Calculated properties

Compound; Theory; Length of the breaking C-O bond in the transition state [Å]; Imaginary frequency of the transition state (magnitude, rigid slab) [cm^-1]; net Bader charge of the adsorbate at the transition state [e]; E_ZPE(TS) − E_ZPE(IS) [eV]
decomposition of surface-bound CH3NC(CH3)NCH2O to surface-bound CH3NC(CH3)NCH2 and oxygen adatom on Cu(111); rev-vdW-DF2; 2.30; 92; -1.01; -0.06